Computed values

With Boltzmann equation in r2SCAN, we obtain for Cs2RbKHf2Mo2N8 (P21, monoclinic) a r2SCAN average phonon linewidth-to-frequency ratio at 300 K of 12.5 %.
With Boltzmann equation in r2SCAN, we obtain for BaRuO4 (P21/c, monoclinic) (temperature: 300) a r2SCAN average phonon linewidth-to-frequency ratio at 300 K of 10.4 %.
Calculations on SrLu3GaSiO9 (P21/c, monoclinic) (temperature: 300) with Boltzmann equation in r2SCAN yield a r2SCAN average phonon linewidth-to-frequency ratio at 300 K of 3.3 % and a r2SCAN BTE coherent share of κ_lat at 300 K of 28.00 %.
Calculations on Mn3Ta2O8 (I41/a) (temperature: 300) with Boltzmann equation in r2SCAN yield a r2SCAN average phonon linewidth-to-frequency ratio at 300 K of 17.1 %.